First-principles data

## tetragonal Fe5Si [P4/mmm, no. 123]
LDA results
D(E) averaged from about 0.2 eV below to about 0.2 eV above EF: 0.919 states/eV per atom
spin polarization near the Fermi level: -30.34 %
highest spin magnetic moment among all atomic sites: 2.474 Bohr magnetons

## tetragonal Co4Ir3Rh [P4mm, no. 99]
LDA results
D(E) averaged from about 0.2 eV below to about 0.2 eV above EF: 1.273 states/eV per atom
spin polarization near the Fermi level: -9.04 %
highest spin magnetic moment among all atomic sites: 1.575 Bohr magnetons

## trigonal Al3InN3Sb [P3m1, no. 156]
LDA results
D(E) averaged from about 0.2 eV below to about 0.2 eV above EF: 0.145 states/eV per atom

## trigonal GaNi4SbZr2 [P-3m1, no. 164], under uniaxial strain of -1% in the [1-100] direction
PBEsol results
D(E) averaged from about 0.2 eV below to about 0.2 eV above EF: 0.545 states/eV per atom
strain energy: 0.931 meV per atom
uniaxial stress (tension positive): -2.009 GPa

## GeBi2Se2Te2 [R-3m]
PBEsol results
D(E) averaged from about 0.2 eV below to about 0.2 eV above EF: 0.413 states/eV per atom

## trigonal Mo2S6Ti [P-31m, no. 162], at the lattice parameters of Hf2TiS6
r²SCAN results
D(E) averaged from about 0.2 eV below to about 0.2 eV above EF: 0.477 states/eV per atom
spin polarization near the Fermi level: 98.72 %
highest spin magnetic moment among all atomic sites: 1.740 Bohr magnetons

## tetragonal Cl5Hf2O [I4/mmm, no. 139], (001) in-plane biaxial strain of +2%
r²SCAN results
D(E) averaged from about 0.2 eV below to about 0.2 eV above EF: 0.342 states/eV per atom
mean in-plane stress σ∥ (positive = tensile): 2.810 GPa

## A15 GeV3
OFR2 results
D(E) averaged from about 0.2 eV below to about 0.2 eV above EF: 1.472 states/eV per atom

## NbPtAl [P-62m], on the lattice of NbPtIn
PBEsol results
D(E) averaged from about 0.2 eV below to about 0.2 eV above EF: 0.797 states/eV per atom

## tetragonal Al4CuNb5 [P4/mmm, no. 123], +1.6% equibiaxial strain in (110), other strain components zero
LDA results
D(E) averaged from about 0.2 eV below to about 0.2 eV above EF: 0.620 states/eV per atom

## tetragonal AsCo5Ti [P4/mmm, no. 123]
r²SCAN results
remark: doubtful
D(E) averaged from about 0.2 eV below to about 0.2 eV above EF: 0.810 states/eV per atom
spin polarization near the Fermi level: -79.60 %
highest spin magnetic moment among all atomic sites: 1.495 Bohr magnetons

## tetragonal Cr5Rh [P4/mmm, no. 123]
MS2 results
remark: doubtful
D(E) averaged from about 0.2 eV below to about 0.2 eV above EF: 0.929 states/eV per atom
spin polarization near the Fermi level: 19.63 %
highest spin magnetic moment among all atomic sites: 1.488 Bohr magnetons

## GeSiC [Ima2], at 1.5 GPa
r²SCAN+D3(BJ) results
D(E) averaged from about 0.2 eV below to about 0.2 eV above EF: 0.356 states/eV per atom

## tetragonal Ag2Se4SnSr [I-42m, no. 121]
PBEsol results
D(E) averaged from about 0.2 eV below to about 0.2 eV above EF: 0.048 states/eV per atom

## orthorhombic Se3Zr [Cmcm, no. 63], at p = 2 GPa
GFN1-xTB (tight binding) results
D(E) averaged from about 0.2 eV below to about 0.2 eV above EF: 0.486 states/eV per atom

## Nb5Mn [P4/mmm]
TPSS results
D(E) averaged from about 0.2 eV below to about 0.2 eV above EF: 0.958 states/eV per atom